amorphous TaB$_2$ with one Ta atom replaced by Cu, site average by RPBE on r2SCAN geometries (remark: not checked against measurements; a learned potential made the glass; some hops end in hardly any well; some hops differ from the host atom's; only 2 sites gave a value; sites were chosen for an easy hop of the host's atom) => ΔQ relative to Ta self-diffusion (ΔE$_m$ − E$_b$, vacancy mechanism, E$_b$ > 0 for attraction) -1.91 eV
In on Ta's site in amorphous Ni50Ta50, mean over sites by PBEsol on r2SCAN geometries (remark: the same calculation in r2SCAN missed its lab check; a learned potential made the glass; only 2 sites gave a value; sites were chosen for an easy hop of the host's atom) => ΔQ relative to Ta self-diffusion (ΔE$_m$ − E$_b$, vacancy mechanism, E$_b$ > 0 for attraction) -0.61 eV
amorphous Ni$_{50}$Ta$_{50}$ with one Ta atom replaced by Be, site average by PBEsol on r2SCAN geometries (remark: the same calculation in r2SCAN missed its lab check; a learned potential made the glass; some hops differ from the host atom's; only 2 sites gave a value; sites were chosen for an easy hop of the host's atom) => ΔQ relative to Ta self-diffusion (ΔE$_m$ − E$_b$, vacancy mechanism, E$_b$ > 0 for attraction) 0.66 eV